Within rev-vdW-DF2 with HSE06 band edges, Pd substituting for Zr in PZT 50/50 [R3m] (μ_i = μ_i(pure element) for every species) (remark: not checked against measurements) is found to have a defect formation enthalpy with the Fermi energy at midgap of 9.29 eV and a stable charge state q at midgap E_F of -2 e.
Within rev-vdW-DF2, AlH3 on the mixed aluminum/ruthenium-terminated RuAl (110) surface is found to have a nearest surface Ru distance from adsorbate Al of 2.46 Å, a d_min(Al_ads-Al_surf) of 2.92 Å, a nearest surface Ru distance from adsorbate H of 1.66 Å and a r_max(Al–H), adsorbate-internal bonds of 2.00 Å.
A defect pair of a Hf-site vacancy and a H interstitial defect in monoclinic hafnium oxide [P2_1/c] (net magnetization 0 μB (q = +1), 1 μB (q = 0), metastable geometry for q = 0) was studied in DD-r²SCAN (remark: a lower electronic state was found; the carrier changes its orbital on the way; one vibration describes it poorly; the host also self-traps holes; such barriers missed their lab check, and real ones can be far lower), where its height of the crossing point above the initial-state minimum in the configuration coordinate diagram, hole capture at q = 0 equals 0.08 eV and its ΔE_b for h⁺ capture (Marcus), initial charge state 0 equals 0.15 eV.
interstitial H near the interface of non-crystalline SiO2 on β-Ga2O3(-201) (on the a-SiO2 side, 1.6 Å from interface 2, bonds: 1 O at charge +1, 1 Ga at charge -1) was studied in hybrid DFT (HSE06) (remark: one site in one model; its depth differs with its charge), where its total spin magnetisation in charge state +1 equals 0.00 μ_B, its shortest interatomic distance from the H atom to a bonded neighbour, O, charge state +1 equals 0.969 Å and its IAO charge of the H atom, charge state +1 equals 0.41 e.
the gas-phase dissociative ionization e⁻ + Hf(OMe)3(OSiMe3) → Hf(OMe)3⁺ + OSiMe3 + 2 e⁻ was studied in r²SCAN-D4//ωB97X-D3(BJ) (remark: not checked against measurements), where its thermochemical threshold E_th(0 K) equals 11.73 eV.
Within r²SCAN+rVV10, HNMe2 adsorbed on Ge(110), with one H on each top Ge atom (coverage 0.74 per nm², intact) is found to have a shortest adsorbate-surface N(ads)···Ge(surf) contact (non-bonded) of 3.18 Å.
Within LAK on r²SCAN geometries, an O atom (bonded to 2 Ga and 1 Zn; 2.81 Å from the defect) at interstitial H (charge -1; as H on metal; nearest metals Ga at 1.6 Å, Zn at 1.7 Å, Zn at 2.7 Å, Ga at 2.7 Å and Ga at 3.2 Å) in amorphous oxide of Ga and Zn in the atomic ratio 1:1 (remark: such values missed their lab check; a learned potential made the glass; usually not the lowest form at this charge; includes a lasting rearrangement of the glass) is found to have a NQCC C_Q for ¹⁷O of 5.55 MHz.
Within RPBE//rev-vdW-DF2, CH2CH(CH2)NH2 adspecies on the Al termination of NiAl(100) (remark: the same calculation in rev-vdW-DF2 missed its lab check) is found to have a formation energy E_f with respect to gaseous CH4, NH3 and H2 of 1.89 eV.
Within harmonic transition-state theory on rev-vdW-DF2, Pt(CH2CHCH2)(CH2CHCH)(ads) → Pt(CH2CHCH2)(ads) + CH2CHCH(ads) on PtSi(011) with Si termination, axes b < a < c (remark: this method missed its lab check on barriers; the barrier may be far too high, as the path may not begin at the reactant's lowest pose) is found to have a log10 k_fwd (s⁻¹) at 200 °C of 9.1, a log10 k_fwd (s⁻¹) at 300 °C of 9.8, a log10 k_fwd (s⁻¹) at 400 °C of 10.2 and a log10 k_b (s⁻¹ per site, unit coverages) at 300 °C of 6.8.
Within HSE06 ΔSCF on r²SCAN geometries, a vacancy of Sb next to interstitial H in zinc-blende GaSb [F-43m] (charge +2, atom: Sb with 4 Ga at 2.61 to 2.69 Å, 4.4 Å from the defect) (remark: such values missed their lab check, which had only other elements; one k-point can split like atoms by about 0.3 eV) is found to have a Sb 3d binding energy shift with respect to the pristine bulk of 0.50 eV.
A defect pair of Ge substituting for Zr and N substituting for O in monoclinic zirconia (charge 0, spin 1/2, on the O site with 3 Zr at a mean 2.09 Å, about C1 symmetry, nucleus: O with 3 Zr at 2.05 to 2.17 Å, 2.81 Å from the atom with the most spin) was studied in PBEsol on HSE06 geometries (remark: this charge is never the stable one), where its ¹⁷O Fermi contact term equals -9.34 MHz, its anisotropic ¹⁷O hyperfine coupling constant b (A∥ = a + 2b) equals -6.89 MHz, its ¹⁷O NQCC equals 0.66 MHz and its net spin within the atom's Voronoi cell equals 0.043 electrons.
Within DFT (r2SCAN), a Zn atom (bonded to 5 O; 3.60 Å from the defect) at an O vacancy holding one H (charge +1; as H on metal; the missing O was bonded to 1 In and 2 Ga; nearest metals Ga at 1.6 Å, In at 2.5 Å, Ga at 2.8 Å, Ga at 2.8 Å and In at 3.2 Å) in amorphous In-Ga-Zn oxide (In:Ga:Zn = 2:3:1) (remark: such values missed their lab check; a learned potential made the glass; includes a lasting rearrangement of the glass) is found to have a ⁶⁷Zn C_Q of -22.3 MHz and a quadrupole asymmetry parameter η of 0.66.
One H2O molecule in amorphous MgAl2O4 network (bottleneck of one cell, d(center–nearest atom) = 1.65 Å in the unperturbed host, guest–host d_min = 1.27 Å for H···O) was studied in r²SCAN+rVV10 (remark: not checked against measurements; a learned potential made the glass; bonds of the glass change; for the intact gas, which may also react with the glass; the gas reacts beyond the saddle), where its activation energy of permeability (peak of the lowest-barrier path across the glass, gas-phase reference) equals 1.96 eV, its activation energy for diffusion, from the most stable site to the top of the easiest path through the glass equals 2.48 eV and its ZPE correction to the permeation barrier equals 0.10 eV.
Within DD-RSH-CAM, As substituting for O in cubic perovskite strontium titanate (remark: an unsure finite-size correction; this method missed its lab check) is found to have a (+7/+5) transition level above the valence band of 1.48 eV and a (+7/+5) transition level below the conduction band of 2.79 eV.
TiO2 (rutile phase, 16-f.u. supercell, 1 O replaced with S) (stress-free, space group Fmm2) was studied in r²SCAN+rVV10 (remark: not checked against measurements; the rutile cell can't hold a distortion that may lower it), where its average bond length d_av of Ti equals 1.952 Å, its shortest Ti bond length equals 1.830 Å, its effective coordination number (ECoN) of Ti equals 5.6, its max. Ti displacement from ideal site equals 0.35 Å, its max. O displacement from ideal site equals 0.15 Å and its max. S displacement from ideal site equals 0.07 Å.
An O atom (bonded to 4 In; 3.89 Å from the defect) at interstitial H (charge +1; as a hydroxyl; nearest metals Zn at 2.3 Å, Zn at 2.4 Å, In at 2.7 Å, Zn at 2.9 Å and Zn at 3.2 Å) in amorphous oxide of In and Zn in the atomic ratio 1:3 was studied in LAK on r²SCAN geometries (remark: such values missed their lab check; a learned potential made the glass; includes a lasting rearrangement of the glass), where its NQCC C_Q for ¹⁷O equals 2.10 MHz.
Within r²SCAN on r²SCAN+rVV10 geometries, a substrate-free HfO2 film 6 cation layers thick, cut parallel to the (101) plane of the tetragonal P42/nmc crystal (indexed on a 3.6 × 3.6 × 5.2 Å cell, with 2 H2O taken up on each face, doped with 1 La for Hf and 1 interstitial H per 45 Å² cell, dopants in the middle layers) (remark: not checked against measurements) is found to have an energy of solution of hexagonal La2O3 with uptake of H2O and formation of monoclinic HfO2 of -0.052 eV per La.
Within rev-vdW-DF2, the reaction cyclo[CH2CHCHCHCHCH]* → C6H6* + H* on Si/Ti-terminated C54-TiSi2(131) (axes a < b < c) is found to have a TS C···H distance (bond cleavage) of 1.23 Å, a magnitude of the imaginary frequency at the transition state in the rigid-slab approximation of 290 1/cm, a q_ads(TS), net Bader charge of -0.48 e and a zero-point energy contribution to the forward activation barrier of -0.10 eV.
the gas-phase ligand exchange Ir(EtCp)(CO)2 + Al(CH3)3 → Ir(CH3)(CO)2 + Al(EtCp)(CH3)2 was studied in r²SCAN-D4//ωB97X-D3(BJ) (remark: not checked against measurements), where its TS enthalpy at 298 K relative to separated reactants (singlet pathway, step 1 of 2) equals 92.0 kJ/mol.
Within r²SCAN+rVV10, a threefold-coordinated Ga atom with one dangling bond and three N neighbours, near the interface between SiO2 and the polar faces of GaN (0.7 Å into the GaN from interface 1, the Ga face, (0001), of GaN against SiO2, total charge 0, reaction: among the atoms of Ga-H + H′2, a step that breaks Ga-O, Ga-H and H-H and forms Ga-H and H-H) (remark: one path at one site in one model; the products have a lower arrangement; not checked against measurements) is found to have an E_final − [E(isolated neutral passivated site) + E(H2, gas)] of 0.49 eV.
A surface O atom (bonded to Al, and to Si of the adsorbate; level with the adsorbate-free surface's top heavy atom) beside the adsorbed product of the step O-H* + SiH3(NiPr2) → O-SiH3* + HNiPr2 on AlN(10-10) with one OH on each surface Al atom and one H on each surface N atom (coverage = 1.08/nm2) was studied in r²SCAN+rVV10 (remark: the surface is metastable, as it has a lower form; the product may have lower forms), where its d_O-Al equals 1.72 Å and its O(surface)-Si(adsorbate) bond distance equals 1.62 Å.
the aqueous conversion of [CdBr(H2O)5]⁺ (distorted octahedral, singlet) to [CdBr(H2O)4]⁺ (trigonal bipyramidal, singlet) (reaction balanced with liquid water) was studied in ωB97M-V/SMD//B3LYP-D4 with no outer waters (remark: not checked against measurements), where its standard free energy change ΔG° at 25 °C equals 4.3 kJ/mol.
One impact of a neutral 25 eV Ar atom on Mo(110), with half a layer of O in threefold hollows (2×1) (incident along the normal, on a line that passes 0.97 Å from Mo 0.1 Å below the top and 1.70 Å from Mo at the top, slab at 0 K, depths below the host's highest atom, negative above it) was studied in r²SCAN molecular dynamics (remark: one trajectory, not a mean), where its slab KE at t = 38 fs equals 9.80 eV, its slab KE at t = 53.2 fs equals 11.11 eV, its slab KE at t = 65.1 fs equals 7.38 eV, its slab KE at t = 76.2 fs equals 6.69 eV, its slab KE at t = 97.8 fs equals 5.92 eV and its slab KE at t = 108.6 fs equals 4.59 eV.
An ordered monolayer of the silanetriol C7H10O3Si (O-H* + R-Si(OH)3 → O-Si(OH)2R* + H2O, R = benzyl) on α-quartz SiO2(0001) with a surface concentration of geminal silanols of 9.7 × 10¹⁴ cm⁻² (coverage 3.25 molecules nm⁻², 2 per surface cell) was studied in BEEF-vdW on rev-vdW-DF2 geometries (remark: this kind of calculation missed its lab check; such changes were mostly too negative; the silanes aren't cross-linked), where its work function shift ΔΦ on coating (vacuum-level step, excluding band bending) equals -0.62 eV.
Within RPBE on r²SCAN geometries, Au diffusion by exchange with a vacancy in Ti2AlC [P6_3/mmc] (Al-site substitutional–vacancy pair, vacancy also on the Al site) (remark: the same calculation in r2SCAN missed its lab check) is found to have an activation energy of diffusion at a fixed vacancy concentration of 0.67 eV.
The etch step *OH + *OH → *O + H2O(g) (H2O forming from OH and a neighbouring OH; once the site has reacted with 2 HBr) on bare NiO(100) (1.38 nm² cell) was studied in RPBE//r²SCAN+rVV10 (remark: not checked against measurements; includes a rearrangement after desorption; no Hubbard U; other bonds change too), where its product desorption energy equals -0.63 eV.
thermal-mode ALD Ru on Ru(0001) (precursor: RuOF4, co-reactant: SiH4) (doses: 10 Pa for 2 s then 100 Pa for 10 s, with 5 s purges) was studied in a mean-field microkinetic model on RPBE//rev-vdW-DF2 (worse than guessing on published processes) (remark: this model missed its lab check; some by-products' volatility is assumed), where its minimum ALD-window substrate temperature (50–400 °C scanned) equals 325 °C and its maximum ALD window temperature in a 50–400 °C scan equals 400 °C.
Within transition-state theory on RPBE, an adsorbed Pt monomer on Co(0001) stretched biaxially by 1.5% (remark: not checked against measurements) is found to have a surface-diffusion hop rate per path, lowest-barrier direction, 25 °C of 3.3e+09 s⁻¹, a surface-diffusion hop rate per path, lowest-barrier direction, 100 °C of 1.1e+10 s⁻¹ and a surface-diffusion hop rate per path, lowest-barrier direction, 250 °C of 4.7e+10 s⁻¹.
Within RPBE, a single Au atom adsorbed on Ni(111) at a biaxial strain of −1.5% (remark: the same calculation in r2SCAN+rVV10 missed its lab check on metal adatoms) is found to have an energy change on adsorbing an isolated atom on the surface (negative if bound) of -2.511 eV.
Within LC-ωPBE-D3(BJ)/SMD//B3LYP-D4, the aqueous cleavage of the Si-N bond of Si(SiH3)3-NHSiH3 (a cluster model of silicon-rich nitride) by F⁻ (3 additional explicit water molecules, 1 M etchant, associative mechanism) (remark: this method missed its lab check; the change with temperature is unreliable; the vibrations don't confirm a saddle; ωB97M-V's Si-N barriers are far below those from measured etch rates) is found to have a decadic logarithm of the Eyring–Polanyi rate per bond in s⁻¹ at 80 °C with etchant at 1 mol dm⁻³ of -1.1.
aqueous [Hf(C7H4O3)(OH)4]²⁻ (octahedral, singlet, ligand bound by 1 carboxyl O and 1 phenolic O; ligand, in any protonation state: salicylate) was studied in B3LYP-D4/C-PCM with no outer waters, where its bond length Hf–O(phenolic) equals 2.127 Å, its r(Hf–O_carboxyl) equals 2.188 Å, its shortest bond distance r(Hf–OH) equals 2.064 Å and its longest Hf–OH bond length equals 2.100 Å.
Within rev-vdW-DF2//r²SCAN+rVV10, the etch step CHF3(g) → CHF2 (on 1 As) + F (on 1 In) (CHF3 breaking its C-F bond) on clean InAs(110) surface (cell area 1.57 nm²) (remark: not checked against measurements) is found to have a forward barrier from the adsorbed state of 1.24 eV, an energy of the transition state with respect to the infinitely separated reactants of 1.00 eV, a reverse activation energy of 1.45 eV and an overall energy barrier (largest rise from any state to a later one) of 1.24 eV.